Computed values

DLPNO-CCSD(T)/CBS//B3LYP-D4 plus ωB97M-V/SMD solvation predicts that the Si–N bond-breaking reaction between NH$_{2}$O⁻ and a cluster mimicking silicon nitride (Si(NH$_{2}$)$_{3}$-NH$_{2}$) under aqueous conditions (associative pathway, 3 additional explicit waters, etchant concentration 1 mol/L) (remark: this method missed its lab check) has a ΔG$_{RC}$ relative to isolated reactants (T = 25 °C) of 23.2 kJ/mol, an activation free energy from the separated reactants to the first transition state (Si–O bond formation) at 25 °C of 55.5 kJ/mol, a Gibbs free energy at 25 °C of adduct intermediate Int1 referenced to the infinitely separated reactants of 37.3 kJ/mol, a Gibbs free energy of the second transition state (H transfer) relative to the separated reactants at 25 °C of 39.7 kJ/mol, a second-intermediate free energy referenced to the free reactants (adduct, 25 °C) of 17.6 kJ/mol and a TS3 free energy vs. free reactants (Si-N bond rupture, 25 °C) of 32.5 kJ/mol.

rev-vdW-DF2//r²SCAN+rVV10 gives the etch step (*Ge)2(*SiH)GeH + F2(g) → (*Ge)2GeHF + *SiHF (F2 breaking the Ge-Si dimer bond) on H-terminated Si$_{0.5}$Ge$_{0.5}$(100)-(2×1) surface with one H per dimer atom (surface area of 1.22 nm² per cell) (remark: not checked against measurements; one random arrangement of the alloy) a reaction energy from the separated reactants to the product of -6.79 eV and an energy of reaction at the most stable site found, referenced to the separated reactants of -6.88 eV.

DFT-r2SCAN predicts that Ge substituting for As at the (110) antiphase boundary in indium arsenide (InAs) [#216] (laterally displaced from the ideal structure, net charge -1 e (e > 0)) (remark: not checked against measurements; the reference site may not be converged) has a ΔE$_{seg}$ (site adjacent to the fault plane, nearest position, negative = segregation favored) of -0.384 eV.

LDA on r²SCAN+rVV10 geometries predicts that a free-standing (010) film of 6 cation layers cut from polar orthorhombic (Pca21) Hf0.5Zr0.5O2 (polar axis c, Hf and Zr in alternate planes, bare) (remark: not checked against measurements) has a γ$_{surf}$ (mean of both faces) of 2.02 J/m², an E$_{rel}$ (reference: bulk monoclinic P21/c) of 602.7 meV per cation, a bulk energy of the parent phase with respect to monoclinic P21/c bulk of 43.3 meV per cation and an abs. face-to-face vacuum-level offset of 0.00 eV.

r²SCAN+rVV10 gives the reaction SiCl2(g) + H* → SiHCl2* (insertion in a surface bond) at a surface C atom at a step's edge on H-covered 4H-SiC(0001) surface with steps one bilayer high (A = 2.62 nm² per surface cell) (remark: not checked against measurements) an adsorption energy before reaction (negative if bound) of -0.42 eV and a reaction energy relative to the separated reactants of -1.35 eV.

DFT (LDA) predicts that polar orthorhombic HfO$_{2}$ (space group 29) with a cation-site Si fraction of 6.25% (-1% biaxially strained (001) film, disorder represented by a single Hf$_{30}$Si$_{2}$O$_{64}$ SQS, concerted polarization flip, polar and spacer layers exchanging roles) (remark: the same calculation in r2SCAN+rVV10 missed its lab check; real films switch at far lower fields) has an E$_{c}$,int from the path's maximum slope, forward direction of 10.7 MV/cm and a homogeneous-switching coercive field from the path's steepest slope, backward of 11.1 MV/cm.

RPBE//rev-vdW-DF2 predicts that the dissociation of adsorbed CH$_{3}$N(CH$_{3}$)CH$_{2}$CHN(CH$_{3}$)CH$_{3}$ into adsorbed CH$_{3}$N(CH$_{3}$)CH$_{2}$CH and N(CH$_{3}$)$_{2}$ on the Si-terminated CoSi$_{2}$(111) surface (remark: not checked against measurements) has a reaction energy at infinite separation of the adsorbed species of -1.07 eV.

transition-state theory on r²SCAN+rVV10 predicts that the reaction O-H* + RuCp2 → O-Ru(C5H5)* + CpH (RuCp2 = bis(cyclopentadienyl)ruthenium) on hydroxylated monoclinic ZrO$_{2}$ ($\bar{1}$11) surface with a bridging OH density of 4.5 nm⁻² (10 Pa gas pressure, 1.33 nm² cell) (remark: this method missed its lab check on sticking probabilities) has an Arrhenius activation energy for reaction from the adsorbed state (250 °C) of 1.95 eV, a log10 of the pre-exponential factor for the reaction from the adsorbed state in s⁻¹ at 250 °C of 12.3, a common logarithm of the forward reaction rate coefficient (per second, from the adsorbed state) at 250 °C of -6.5, a log10 of the rate constant of the reverse reaction in s⁻¹ at 250 °C of 6.8 and a decadic logarithm of the reaction probability per incident molecule at 250 °C of -15.8.

TASK predicts that V_O + 2 H near the a-Al$_{2}$O$_{3}$/a-InGa$_{3}$Zn$_{2}$O$_{8}$ interface (within non-crystalline InGa$_{3}$Zn$_{2}$O$_{8}$, 1.1 Å from interface no. 1) (remark: one site in one model; one charge is only metastable; includes a wider rearrangement of the stack; the same calculation in HSE06 missed its lab check) has an E$_{t}$ − E$_{v}$ (+2/+1), a-InGa$_{3}$Zn$_{2}$O$_{8}$ of 4.39 eV.

r²SCAN with semicore states gives an In atom (bonded to 5 O at 2.05 to 2.16 Å) in non-crystalline In–Ga–Zn oxide with [In]:[Ga]:[Zn] = 4:1:1 (quenched structure 3, no defects) (remark: such values missed their lab check, which had only other elements; a learned potential made the glass) a ¹¹⁵In quadrupolar coupling constant C_Q of 196 MHz.

rev-vdW-DF2 gives the bond scission of adsorbed CH$_{2}$CCH$_{2}$ that gives CH$_{2}$CCH* and H* on iridium (211) (remark: not checked against measurements) a reaction energy at infinite separation of the adsorbed species of -0.48 eV.

transition-state theory on HSE06-D3(BJ)//r²SCAN+rVV10 gives chlorotrimethylsilane adsorbed on non-crystalline SiO$_{2}$ with 4.1 surface OH groups per square nanometer (10 Pa gas pressure, 1.45 nm² cell) (remark: not checked against measurements; one patch of a glass that a learned potential made; the slab has a lower form) a base-10 logarithm of the equilibrium fractional coverage of the intact adsorbate at 250 °C, without reactions of -3.5.